When orthorhombic Tl$_3$RuO$_7$ (Pbam) is calculated with hybrid DFT (HSE06), the calculated band gap is 0.21 eV.

We ran DFT (r2SCAN) on GdCo2B2C (I4/mmm) and found that its calculated band gap is 0.00 eV.

When cubic NaLiMgSi (F$\bar{4}$3m) is calculated with DFT (r2SCAN), the calculated band gap is 0.35 eV.

We ran hybrid DFT (HSE06) on monoclinic LaMn$_4$Am$_3$O$_{12}$ (Pm) and found that its calculated band gap is 1.58 eV.

When rhombohedral Ca$_3$Y$_3$AgS$_8$ (R$\bar{3}$m) is calculated with DFT (r2SCAN), the calculated band gap is 0.47 eV.

When orthorhombic Co$_5$RhPt$_6$ (Immm) is calculated with DFT (r2SCAN), the calculated band gap is 0.00 eV.

When tetragonal CrPt$_{12}$Al$_3$ (P4/mmm) is calculated with DFT (r2SCAN), the calculated band gap is 0.00 eV.

We ran hybrid DFT (HSE06) on Cs2HgSBr6 (I4/mmm) and found that its calculated band gap is 2.02 eV.

When Ag2MnGeS4 (I-4) is calculated with hybrid DFT (HSE06), the calculated band gap is 2.32 eV.

When trigonal KYSnBr$_6$ (P$\bar{3}$1c) is calculated with hybrid DFT (HSE06), the calculated band gap is 4.38 eV.

When triclinic MnNi$_4$Zn (P$\bar{1}$) is calculated with DFT (r2SCAN), the calculated band gap is 0.00 eV.

When rhombohedral NaLuSe$_2$ (R$\bar{3}$m) is calculated with r2SCAN+rVV10, the calculated band gap is 2.22 eV.

We ran hybrid DFT (HSE06) on EuSb2O6 (P-31m, #162) and found that its calculated band gap is 0.25 eV.

We ran hybrid DFT (HSE06) on monoclinic Ni$_2$RhSb (C2/m) and found that its calculated band gap is 0.00 eV.

We ran hybrid DFT (HSE06) on monoclinic Mn$_3$Sc$_3$S$_8$ (C2/m) and found that its calculated band gap is 1.02 eV.

We ran DFT (r2SCAN) on rhombohedral Rb$_2$MgHf$_2$O$_6$ (R$\bar{3}$) and found that its calculated band gap is 4.68 eV.

We ran hybrid DFT (HSE06) on antifluorite Li2Se (Fm-3m) and found that its calculated band gap is 3.82 eV.

When orthorhombic NaAg$_2$(HF$_2$)F$_2$ (Fmm2) is calculated with hybrid DFT (HSE06), the calculated band gap is 2.59 eV.

We ran r2SCAN+rVV10 on orthorhombic Au$_2$GeTe$_3$ (Cmc2$_1$) and found that its calculated band gap is 0.00 eV.

When SrSi2B2O8 (Pnma) is calculated with hybrid DFT (HSE06), the calculated band gap is 7.46 eV.

We ran hybrid DFT (HSE06) on triclinic Cu$_3$Mo$_2$O$_9$ (P$\bar{1}$) and found that its calculated band gap is 3.47 eV.

We ran DFT (r2SCAN) on monoclinic La$_2$Bi$_2$O$_7$ (P2$_1$) and found that its calculated band gap is 0.85 eV.

We ran hybrid DFT (HSE06) on tetragonal Na$_5$LiO$_2$Se (P4/mmm) and found that its calculated band gap is 2.31 eV.

Experiment gives PtS2 (P-3m1) a band gap of 0.95 eV. When rhombohedral PtS$_2$ (R$\bar{3}$m) is calculated with hybrid DFT (HSE06), the calculated band gap is 1.76 eV.